Simulation summary

Calculations on F8IrPb2 in C2/m with DFT (r2SCAN) yield an enthalpy of formation of -2.18 eV/atom.
Calculations on Al3Ni4Y2 in Cmce with DFT (r2SCAN) yield an enthalpy of formation of -0.56 eV/atom.